Simulation summary

Crystal & System & Theory & Remark & Result \\
\hline
Zn(C2H5)2 on acac-precovered Ir(111) (3.1 acac/nm²) & 1.61 nm² cell, acac: acetylacetonate & rev-vdW-DF2 & it may split as it lands; the layer has a lower arrangement that the search missed; the search may have missed a lower arrangement of the layer & q_Bader(ads) 0.00 e; change in surface work function after adsorption 0.06 eV; wavenumber of the stiffest harmonic adsorbate mode 2995 1/cm \\
PH/Rh(100) adsorption system & - & rev-vdW-DF2 & - & q_Bader(ads) 0.09 e; ΔΦ upon adsorption (1 adsorbate per 1.16 nm²) -0.15 eV; wavenumber of the stiffest harmonic adsorbate mode 2252 1/cm \\